- beryllium hydride (BeH<sub>2</sub>) in P4<sub>2</sub>/mnm: PBEsol calculated VBM–CBM gap 3.28 eV